DFT results

Within transition-state theory on HSE06-D3(BJ)//r²SCAN+rVV10, tetrakis(dimethylamido)hafnium adsorbed on a full inhibitor layer of butanethiol (bound by BuSH + OH* → C4H9S* + H2O; 2.7 per nm²) on amorphous TiO2 with 4.1 OH/nm² (1.46 nm² cell, gas at 10 Pa) (remark: not checked against measurements; one patch of a glass that a learned potential made; with estimated vibrations) is found to have a log10 of the equilibrium fractional coverage by the intact molecule at 250 °C, ignoring reactions of -0.9. The (P_Si + O_i) complex in β-Si3N4 (charge 0, spin 1/2, about Cs symmetry, nucleus: Si with 4 N at 1.73 to 1.75 Å, 3.34 Å from the atom with the most spin, mean of 2 alike) was studied in DD-PBE0 on HSE06 geometries, where its net unpaired spin inside the atomic Voronoi polyhedron equals 0.000 electrons. Within harmonic transition-state theory on optB88-vdW//rev-vdW-DF2, the bond scission of adsorbed BHBr2 that gives BBr2* and H* on molybdenum (321) (remark: the same calculation in rev-vdW-DF2 missed its lab check on barriers) is found to have a decadic logarithm of the forward rate coefficient in s⁻¹ at 200 °C of 7.8, a decadic logarithm of the forward rate coefficient in s⁻¹ at 300 °C of 8.8, a decadic logarithm of the forward rate coefficient in s⁻¹ at 400 °C of 9.5, a log10 of the reverse reaction rate per site in s⁻¹ at unit coverages and 300 °C of 9.2 and a log₁₀ of the surface reaction probability per collision from the gas phase at 300 °C of 0.0. charge-compensated Y/Ti co-doped polar orthorhombic ZrO2 (Pca2_1) with Y on 12.5% and Ti on 6.25% of cation sites and vacancies on 3.12% of O sites (stress-free, one quasi-random Zr26Y4Ti2O62 cell, single domain, axis 1 the long one and 3 along the polarization as counted from fluorite) was studied in r2SCAN (remark: not checked against measurements; the polar phase is strongly distorted), where its piezoelectric stress coefficient e33 equals -0.50 C/m², its piezoelectric stress coefficient e31 equals -0.63 C/m², its piezoelectric stress coefficient e32 equals -0.63 C/m², its piezoelectric stress coefficient e15 equals -0.01 C/m² and its piezoelectric stress coefficient e24 equals 0.83 C/m².